Computed values

TiGeSi(001) (space group C2/c), film thickness 8.7 Å by DFT-PBE → surface energy per unit area 1.67 J m-2
C16 Al2Cu by DFT (LDA) (remark: doubtful: it includes the strain energy of another functional's geometry) → ΔE_f -0.18 eV atom⁻¹; vs experiment: formation enthalpy = -9.75 kcal/mol, or -0.141 eV/atom (298 K)
HgCdSTe(11-20) (space group R3m), film thickness 6.6 Å by DFT-PBEsol → VBM depth below vacuum 5.33 eV
MnB, film with its surfaces parallel to the (001) planes, with a thickness of about 8 Å by revPBE → workfunction 4.46 eV
Ni2AuSn (space group Fm-3m), (110) surface, 4.4 Å film by SevenNet-0 (machine-learned potential) → surface energy per unit area 1.03 J m-2
BiSb3Se3Te3 (space group Pm), 2D sheet, 1L by LAK (remark: doubtful: it includes the strain energy of another functional's geometry) → ΔE_f -0.12 eV atom⁻¹
CuPt-type InGaAs2(11-20), film thickness 4.2 Å by DFT-PBEsol (remark: doubtful: it includes the strain energy of another functional's geometry) → surface energy per unit area 0.47 J m-2
CoAgAl(11-20) (space group P3m1), film thickness 7.0 Å by DFT-PBE → net magnetic moment μ 0.48 Bohr magnetons per atom
TiPtSi (space group Pnma) by DFT (LDA) (remark: doubtful: it includes the strain energy of another functional's geometry) → ΔE_f -1.07 eV atom⁻¹
LaIrGe (space group I41md), Pb-for-Ir substitution (Pb_Ir), 1-in-10 replacement by DFT-PBEsol → ΔE_sub 1.14 eV
GaBi, (110) film, about 11 Å thick, with As for the outermost Bi by PBE+D3(BJ) → workfunction 4.32 eV
Sn2Ge2SSe3 (space group Pm), 2D sheet, 2 layers thick by rev-vdW-DF2 → average nearest-neighbour interatomic distance 2.601 angstrom, thickness between the outermost atoms 19.63 angstrom, average interlayer spacing 11.30 angstrom
SnGeSi6 (space group R3m), neutral Sn vacancy (V_Sn), 32-atom simulation cell by AM05 (remark: doubtful) → net spin magnetisation per cell 0.500 μ_B, maximum atom-resolved spin moment 0.045 μ_B
Al2AsSb (space group P-4m2), Ge-for-As substitution (Ge_As), 1-in-8 replacement by PBE+D3(BJ) → computed largest gap near E_F 0.748 eV, computed energy gap between occupied and unoccupied states 0.000 eV
AuTlI4 (space group P21/c), 2D sheet, 2 layers thick by HSE06@PBE → computed direct band gap 0.939 eV
SnSi3 (space group Fmm2) by DFT-r2SCAN → average distance between Sn and its 4 nearest neighbours 2.591 angstrom
Hf2ZrTiO8 (space group P-42m), La-for-Zr substitution (La_Zr), 1-in-4 replacement by DFT-PBEsol → net spin magnetisation per cell 1 μ_B, maximum atom-resolved spin moment 0.058 μ_B
HfCo2 (space group Fd-3m) by DFT-PBEsol → DOS near E_F (about ±0.4 eV) 1.286 states/eV per atom
TaNb3P4 (space group C2) by DFT-PBE → energy relative to the composition-weighted average of NbP and TaP in their I41md forms -0.500 meV per atom
Cu3Sn(0001) (space group P63/mmc), film thickness 4.2 Å by MS2 (remark: doubtful: it includes the strain energy of another functional's geometry) → surface energy per unit area 1.23 J m-2
ferroelectric LiNbO3 by DFT-PBEsol → a 5.133 angstrom, cell length c 13.81 angstrom, D_calc 4.673 g/cc, average nearest-neighbour interatomic distance 1.917 angstrom, average distance between Nb and its 6 nearest neighbours 1.997 angstrom; vs experiment: a = 5.15, c = 13.864 Å (single crystal, congruent composition, Li/Nb = 0.944), density = 4.64 g/cm³ (trigonal, X-ray density)
In5AlN2Sb4 (space group Pm) by DFT-PBE → atomic volume 27.2 Å³/atom
β-GaSe (space group P63/mmc), sheet, 2 layers by PBE+D3(BJ) → cleavage energy 0.30 J m-2
LuNbO4(001) (space group P21), film thickness 10.7 Å by DFT-PBEsol (remark: doubtful: it includes the strain energy of another functional's geometry) → surface energy per unit area 1.95 J m-2